* fluorite-type CoSi2, Pt dopant on a Si site (PtSi), substitution level 1/16: HSE03 density of states within about 0.4 eV of the Fermi energy 0.284 states/eV per atom
* Mg4Zr5 intermetallic [No. 139]: PET-OMat-S (machine-learned potential) minimum optical phonon frequency ω_min at the Γ point (imaginary modes negative) 95.28 1/cm
* Zr2Si [I4/mcm], Ni substituting for Zr, 1 in 16: r2SCAN+rVV10 density of states within about 0.4 eV of the Fermi energy 0.620 states/eV per atom
* ThNiPb intermetallic [No. 216]: GGA-PBEsol ΔEf -0.49 eV/atom
* LaCo2Zn5 [Immm], (010) surface, 10.8 Å film: GGA-PBEsol density of states within about 0.2 eV of the Fermi energy 0.543 states/eV per atom
* lanthanum nickel iridium germanide (La2Ni3IrGe4) [No. 115], Mn dopant on a Ni site (MnNi) (5-fold site), substitution level 1/12: GGA-PBEsol (remark: doubtful) net spin magnetisation per cell 1.572 μB
* B2 CoFe: GGA-PBEsol density of states within about 0.4 eV of the Fermi energy 0.868 states/eV per atom, spin polarisation in the vicinity of the Fermi level -64.79 %, largest local spin magnetic moment μ_spin 2.764 μB; vs measured: ordered moment = 2.9 μB (for Fe, ordered alloy, neutron diffraction and magnetometer)
* rubidium cobalt hydride (Rb3CoH6) [No. 225], (110) facet, slab thickness = 6.0 Å: GGA-PBEsol E_vac − E_CBM 1.26 eV